Computed values

Be5CoO6 in No. 8; DFT-LDA (remark: not the ground state); average Co-site bond length (4 nearest neighbors) 1.875 angstrom